Calculated properties

crystal; case; functional; remark; result
amorphous SiO2 terminated with free OH groups at 1.4 per nm²; "etch step (*O)2Si(OH)2 + H2O(g) → (*O)Si(OH)3 + *OH (H2O breaking the Si-O back bond, with a neighbouring group of the surface as the proton's relay; once the site has reacted with 1 H2O), reacting Si initially has O nearest neighbors at 1.61, 1.63, 1.63 and 1.64 Å and loses its bond to the one at 1.63 Å, 1.45 nm² cell"; r²SCAN+rVV10; "one patch of a glass that a learned potential made; one site of one small amorphous model; other bonds change too; the surface is metastable, as it has a lower form; charges from the smooth valence density"; total Bader charge of the gas-derived atoms in the adsorbed product state -0.11 e
bare bixbyite In2O3(111); etch step CH2F2(g) → CH2F (on 1 O) + F (on 2 In) (CH2F2 breaking its C-F bond), 1.78 nm² cell; r²SCAN+rVV10; charges from the smooth valence density; "overall Bader (AIM) charge on the atoms of gas-phase origin at the TS geometry -0.13 e; total Bader charge of the gas-derived atoms in the adsorbed product state -0.23 e"
AlN(10-10) with each surface Al terminated by one F and each surface N by one H; etch step *NH + HCl(g) → Cl (on 1 Al) + *NH-H (HCl splitting its H-Cl bond), lateral cell size: 0.93 nm²; r²SCAN+rVV10; "the product has a lower form; charges from the smooth valence density"; total Bader charge of the gas-derived atoms in the adsorbed product state -0.29 e
clean In0.5Ga0.5As(110) surface; "etch step *GaF + HF(g) → *GaF-F + H (on 1 As) (HF splitting its H-F bond; once the site has reacted with 1 HF), lateral cell size: 1.46 nm²"; r²SCAN+rVV10; "the alloy is an ordered stand-in; charges from the smooth valence density"; "overall Bader (AIM) charge on the atoms of gas-phase origin at the TS geometry -0.39 e; total Bader charge of the gas-derived atoms in the adsorbed product state -0.94 e"